According to r²SCAN, Ba2Cu3F12 in P-1 has a DOS effective mass md* of the conduction band of 5.1 m_0, a conduction-band effective DOS at 300 K of 2.9e+20 cm⁻³, a gap to the next-higher conduction band in the same spin channel of 0.45 eV, a hole effective mass mh* of 2.5 m_0, a density of states effective mass of holes of 7.3 m_0 and a NV (300 K) of 5e+20 cm⁻³.

At the r²SCAN level, Rb3TlSe2O8 in P-3m1 shows a DOS effective mass md* of the conduction band of 0.60 m_0, a conduction-band effective DOS at 300 K of 1.2e+19 cm⁻³, an energy separation between the two lowest conduction bands of 1.35 eV, a hole effective mass mh* of 2.9 m_0, a density of states effective mass of holes of 4.1 m_0 and a NV (300 K) of 2.1e+20 cm⁻³.

At the r²SCAN+rVV10 level, LaTe2O5Br in I4/mmm shows a DOS effective mass md* of the conduction band of 1.8 m_0, a conduction-band effective DOS at 300 K of 6.3e+19 cm⁻³, an energy separation between the two lowest conduction bands of 0.20 eV, a hole effective mass mh* of 1.7 m_0, a density of states effective mass of holes of 4.4 m_0 and a NV (300 K) of 2.3e+20 cm⁻³.

According to r²SCAN, c-Na3PS4 has a DOS effective mass md* of the conduction band of 0.62 m_0, a conduction-band effective DOS at 300 K of 1.2e+19 cm⁻³, an energy separation between the two lowest conduction bands of 1.90 eV, a hole effective mass mh* of 1.3 m_0, a density of states effective mass of holes of 2.7 m_0 and a NV (300 K) of 1.1e+20 cm⁻³.

According to r²SCAN+rVV10, BaAs in P-6m2 has a DOS effective mass md* of the conduction band of 0.33 m_0, a conduction-band effective DOS at 300 K of 4.8e+18 cm⁻³, an energy separation between the two lowest conduction bands of 2.21 eV, a hole effective mass mh* of 1.0 m_0, a density of states effective mass of holes of 3.2 m_0 and a NV (300 K) of 1.4e+20 cm⁻³.

At the r²SCAN level, V2GdPmO8 in I-4m2 shows a DOS effective mass md* of the conduction band of 0.76 m_0, a conduction-band effective DOS at 300 K of 1.7e+19 cm⁻³, a gap to the next-higher conduction band in the same spin channel of 0.68 eV, an energy distance to the bottom of the conduction band of opposite spin of 0.06 eV, a hole effective mass mh* of 4.5 m_0 and a density of states effective mass of holes of 6.9 m_0.

According to r²SCAN+U, CrSbO4 in Cmmm has a DOS effective mass md* of the conduction band of 0.58 m_0, a conduction-band effective DOS at 300 K of 1.1e+19 cm⁻³, a gap to the next-higher conduction band in the same spin channel of 1.54 eV, a hole effective mass mh* of 3.4 m_0, a density of states effective mass of holes of 4.8 m_0 and a NV (300 K) of 2.6e+20 cm⁻³.

According to r²SCAN+rVV10, tetragonal AuCsCl3 perovskite in I4/mmm has a DOS effective mass md* of the conduction band of 1.7 m_0, a conduction-band effective DOS at 300 K of 5.7e+19 cm⁻³, an energy separation between the two lowest conduction bands of 3.04 eV, a hole effective mass mh* of 0.24 m_0, a density of states effective mass of holes of 0.90 m_0 and a NV (300 K) of 2.1e+19 cm⁻³.

At the r²SCAN level, ZnHg2S3 in Cmc21 shows a DOS effective mass md* of the conduction band of 0.087 m_0, a conduction-band effective DOS at 300 K of 6.4e+17 cm⁻³, an energy separation between the two lowest conduction bands of 1.30 eV, a hole effective mass mh* of 0.89 m_0, a density of states effective mass of holes of 1.2 m_0 and a NV (300 K) of 3.1e+19 cm⁻³.

According to r²SCAN+U, BaV3O8 in P-1 has a DOS effective mass md* of the conduction band of 3.6 m_0, a conduction-band effective DOS at 300 K of 1.7e+20 cm⁻³, a gap to the next-higher conduction band in the same spin channel of 0.10 eV, an energy distance to the bottom of the conduction band of opposite spin of 0.51 eV, a hole effective mass mh* of 12 m_0 and a density of states effective mass of holes of 9.8 m_0.

At the r²SCAN level, Pu2PoO6 in P-3m1 shows a DOS effective mass md* of the conduction band of 26 m_0, a conduction-band effective DOS at 300 K of 3.2e+21 cm⁻³, a gap to the next-higher conduction band in the same spin channel of 0.00 eV, a hole effective mass mh* of 7.8 m_0, a density of states effective mass of holes of 6.8 m_0 and a NV (300 K) of 4.5e+20 cm⁻³.

At the r²SCAN+rVV10 level, AmRbGeS4 in P21 shows a DOS effective mass md* of the conduction band of 7.1 m_0, a conduction-band effective DOS at 300 K of 4.8e+20 cm⁻³, a gap to the next-higher conduction band in the same spin channel of 0.00 eV, an energy distance to the bottom of the conduction band of opposite spin of 2.10 eV, a hole effective mass mh* of 5.3 m_0 and a density of states effective mass of holes of 6.0 m_0.

At the r²SCAN level, Ir2AlBa4O10 in Cmc21 shows a DOS effective mass md* of the conduction band of 8.3 m_0, a conduction-band effective DOS at 300 K of 6e+20 cm⁻³, a gap to the next-higher conduction band in the same spin channel of 0.00 eV, a hole effective mass mh* of 3.4 m_0, a density of states effective mass of holes of 3.3 m_0 and a NV (300 K) of 1.5e+20 cm⁻³.

According to r²SCAN+rVV10, CaTlTeBr in R3m has a DOS effective mass md* of the conduction band of 4.7 m_0, a conduction-band effective DOS at 300 K of 2.6e+20 cm⁻³, an energy separation between the two lowest conduction bands of 0.41 eV, a hole effective mass mh* of 0.69 m_0, a density of states effective mass of holes of 0.80 m_0 and a NV (300 K) of 1.8e+19 cm⁻³.

According to r²SCAN, La2RaF8 in C2/m has a DOS effective mass md* of the conduction band of 44 m_0, a conduction-band effective DOS at 300 K of 7.3e+21 cm⁻³, an energy separation between the two lowest conduction bands of 0.00 eV, a hole effective mass mh* of 2.6 m_0, a density of states effective mass of holes of 6.6 m_0 and a NV (300 K) of 4.3e+20 cm⁻³.

According to r²SCAN, Ga3Na3GeO8 in R-3m has a DOS effective mass md* of the conduction band of 0.35 m_0, a conduction-band effective DOS at 300 K of 5.3e+18 cm⁻³, an energy separation between the two lowest conduction bands of 2.81 eV, a hole effective mass mh* of 1.8 m_0, a density of states effective mass of holes of 12 m_0 and a NV (300 K) of 1e+21 cm⁻³.

At the r²SCAN level, Ca3BiRu4O14 in R-3m shows a DOS effective mass md* of the conduction band of 1.8 m_0, a conduction-band effective DOS at 300 K of 6.1e+19 cm⁻³, a gap to the next-higher conduction band in the same spin channel of 0.11 eV, a hole effective mass mh* of 0.81 m_0, a density of states effective mass of holes of 2.7 m_0 and a NV (300 K) of 1.1e+20 cm⁻³.

At the r²SCAN level, NpY2CeO8 in Pmmm shows a DOS effective mass md* of the conduction band of 4.3 m_0, a conduction-band effective DOS at 300 K of 2.2e+20 cm⁻³, a gap to the next-higher conduction band in the same spin channel of 0.04 eV, an energy distance to the bottom of the conduction band of opposite spin of 0.51 eV, a hole effective mass mh* of 9.6 m_0 and a density of states effective mass of holes of 6.5 m_0.

At the r²SCAN+rVV10 level, C7H7NO3 in P-1 shows a DOS effective mass md* of the conduction band of 5.6 m_0, a conduction-band effective DOS at 300 K of 3.3e+20 cm⁻³, an energy separation between the two lowest conduction bands of 0.09 eV, a hole effective mass mh* of 2.5 m_0, a density of states effective mass of holes of 2.8 m_0 and a NV (300 K) of 1.2e+20 cm⁻³.

According to r²SCAN+U, Li3WO4 in P-1 has a DOS effective mass md* of the conduction band of 5.3 m_0, a conduction-band effective DOS at 300 K of 3e+20 cm⁻³, an energy separation between the two lowest conduction bands of 0.69 eV, a hole effective mass mh* of 3.7 m_0, a density of states effective mass of holes of 7.3 m_0 and a NV (300 K) of 5e+20 cm⁻³.

According to r²SCAN+rVV10, Ca2SrBa3S6 in C2/m has a DOS effective mass md* of the conduction band of 1.1 m_0, a conduction-band effective DOS at 300 K of 2.8e+19 cm⁻³, an energy separation between the two lowest conduction bands of 0.57 eV, a hole effective mass mh* of 0.98 m_0, a density of states effective mass of holes of 1.1 m_0 and a NV (300 K) of 2.9e+19 cm⁻³.

According to r²SCAN+U+rVV10, Ti7Br16 in P21/c has a DOS effective mass md* of the conduction band of 8.2 m_0, a conduction-band effective DOS at 300 K of 5.9e+20 cm⁻³, a gap to the next-higher conduction band in the same spin channel of 0.00 eV, an energy distance to the bottom of the conduction band of opposite spin of 1.16 eV, a hole effective mass mh* of 7.8 m_0 and a density of states effective mass of holes of 8.7 m_0.

At the r²SCAN level, KEu(SO4)2·H2O in P21/c shows a DOS effective mass md* of the conduction band of 13 m_0, a conduction-band effective DOS at 300 K of 1.2e+21 cm⁻³, a gap to the next-higher conduction band in the same spin channel of 0.00 eV, an energy distance to the bottom of the conduction band of opposite spin of 3.95 eV, a hole effective mass mh* of 16 m_0 and a density of states effective mass of holes of 7.0 m_0.

At the r²SCAN level, K3Cm(PO4)2 in P21/m shows a DOS effective mass md* of the conduction band of 23 m_0, a conduction-band effective DOS at 300 K of 2.7e+21 cm⁻³, a gap to the next-higher conduction band in the same spin channel of 0.02 eV, a hole effective mass mh* of 13 m_0, a density of states effective mass of holes of 14 m_0 and a NV (300 K) of 1.3e+21 cm⁻³.

According to r²SCAN, K3NO4 in Pnma has a DOS effective mass md* of the conduction band of 0.58 m_0, a conduction-band effective DOS at 300 K of 1.1e+19 cm⁻³, an energy separation between the two lowest conduction bands of 0.66 eV, a hole effective mass mh* of 19 m_0, a density of states effective mass of holes of 26 m_0 and a NV (300 K) of 3.4e+21 cm⁻³.

At the r²SCAN+rVV10 level, MgSmKCl6 in P-31c shows a DOS effective mass md* of the conduction band of 4.2 m_0, a conduction-band effective DOS at 300 K of 2.2e+20 cm⁻³, an energy separation between the two lowest conduction bands of 0.00 eV, a hole effective mass mh* of 7.8 m_0, a density of states effective mass of holes of 15 m_0 and a NV (300 K) of 1.4e+21 cm⁻³.

At the r²SCAN+rVV10 level, PaLi2Rb2S4 in C2/m shows a DOS effective mass md* of the conduction band of 10 m_0, a conduction-band effective DOS at 300 K of 8.3e+20 cm⁻³, a gap to the next-higher conduction band in the same spin channel of 0.10 eV, a density of states effective mass of holes of 26 m_0, a NV (300 K) of 3.4e+21 cm⁻³ and a ΔE to next VB (same spin) of 2.13 eV.

At the r²SCAN+rVV10 level, PaOTeI in R3m shows a DOS effective mass md* of the conduction band of 7.9 m_0, a conduction-band effective DOS at 300 K of 5.5e+20 cm⁻³, an energy separation between the two lowest conduction bands of 0.42 eV, a hole effective mass mh* of 1.0 m_0, a density of states effective mass of holes of 2.0 m_0 and a NV (300 K) of 7.2e+19 cm⁻³.

At the r²SCAN+rVV10 level, SmH2I in R-3m shows a DOS effective mass md* of the conduction band of 4.7 m_0, a conduction-band effective DOS at 300 K of 2.6e+20 cm⁻³, an energy separation between the two lowest conduction bands of 0.43 eV, a hole effective mass mh* of 0.41 m_0, a density of states effective mass of holes of 0.63 m_0 and a NV (300 K) of 1.3e+19 cm⁻³.

According to r²SCAN+rVV10, BiCa4NTe in Cmcm has a DOS effective mass md* of the conduction band of 0.38 m_0, a conduction-band effective DOS at 300 K of 6e+18 cm⁻³, an energy separation between the two lowest conduction bands of 0.57 eV, a hole effective mass mh* of 0.41 m_0, a density of states effective mass of holes of 0.54 m_0 and a NV (300 K) of 1e+19 cm⁻³.

At the r²SCAN level, RhCr2NaO8 in C2/m shows a DOS effective mass md* of the conduction band of 2.4 m_0, a conduction-band effective DOS at 300 K of 9.1e+19 cm⁻³, an energy separation between the two lowest conduction bands of 0.44 eV, a hole effective mass mh* of 2.7 m_0, a density of states effective mass of holes of 8.7 m_0 and a NV (300 K) of 6.4e+20 cm⁻³.

At the r²SCAN level, LuBa4SbO8 in Cmmm shows a DOS effective mass md* of the conduction band of 0.57 m_0, a conduction-band effective DOS at 300 K of 1.1e+19 cm⁻³, an energy separation between the two lowest conduction bands of 0.60 eV, a hole effective mass mh* of 4.7 m_0, a density of states effective mass of holes of 5.0 m_0 and a NV (300 K) of 2.8e+20 cm⁻³.